DFT results

| crystal | case | method | remark | result |
|---|---|---|---|---|
| reaction SiH3CH3* → SiH2CH3* + H* on Si-terminated IrSi(011) (axes b < a < c) precovered with 2.5 CH2CHCH2 per nm² | 1.57 nm² surface supercell | harmonic transition-state theory on RPBE//rev-vdW-DF2 | the reactant is unbound in this method, so this means little | log10 of the forward rate constant in s⁻¹ (200 °C) 2.2; log10 of the forward rate constant in s⁻¹ (300 °C) 3.8; log10 of the forward rate constant in s⁻¹ (400 °C) 4.9 |
| the reaction HCHO* → HCO* + H* on Rh(111) precovered with 1.9 acac per nm² | 1.57 nm² cell, acac: acetylacetonate | r2SCAN+rVV10//rev-vdW-DF2 | the same calculation in rev-vdW-DF2 missed its lab check on clean surfaces' barriers; the slab's lower magnetic state isn't used; the clean surface's cell may differ in width | energy of the transition state less that on the clean surface, both relative to the gas 0.04 eV |